{"formula": "orthorhombic Ge4NbSc", "sg": "F222", "xc": "r2SCAN", "density of states within about 0.2 eV of the Fermi energy [states/eV per atom]": 0.318}
{"formula": "monoclinic Mo2TaTi", "sg": "P2/m", "case": "in the TaWMo2 lattice", "xc": "PBE", "density of states within about 0.2 eV of the Fermi energy [states/eV per atom]": 1.223, "average electron speed at the Fermi level [10⁵ m/s]": 3.633, "Drude ħω_p (rms average over x, y and z) [eV]": 6.468, "product of resistivity and electron mean free path, averaged over directions [10⁻¹⁶ Ω m²]": 5.992}
{"formula": "cubic palladium antimonide", "sg": "F-43m", "xc": "LAK", "density of states within about 0.2 eV of the Fermi energy [states/eV per atom]": 0.772, "average electron speed at the Fermi level [10⁵ m/s]": 7.710, "total energy with respect to the P63/mmc structure [meV atom⁻¹]": 248.9}
{"formula": "Si2CGe", "sg": "R3m", "case": "+0.5% uniaxial strain along [0001]", "xc": "GFN1-xTB (tight binding)", "density of states within about 0.2 eV of the Fermi energy [states/eV per atom]": 0.126, "strain energy Es [meV atom⁻¹]": 0.332, "σ (uniaxial, tension positive) [GPa]": 1.116}
{"formula": "GaSe", "sg": "P63/mmc", "case": "started as NiAs type", "xc": "LDA", "density of states within about 0.2 eV of the Fermi energy [states/eV per atom]": 0.277, "average electron speed at the Fermi level [10⁵ m/s]": 8.532, "total energy with respect to the P-6m2 structure [meV atom⁻¹]": 154.1}
{"formula": "orthorhombic Fe2NiPt", "sg": "Pmmm", "xc": "LDA", "density of states within about 0.2 eV of the Fermi energy [states/eV per atom]": 0.734, "average electron speed at the Fermi level [10⁵ m/s]": 3.588, "spin polarization around the Fermi energy [%]": -39.26, "largest local magnetic moment (spin contribution) [μ_B]": 2.645}
{"formula": "trigonal AlGaNSb", "sg": "P3m1", "xc": "r2SCAN", "density of states within about 0.2 eV of the Fermi energy [states/eV per atom]": 0.341}
{"formula": "C2Si3", "sg": "Cm", "xc": "optB88-vdW", "density of states within about 0.2 eV of the Fermi energy [states/eV per atom]": 0.119}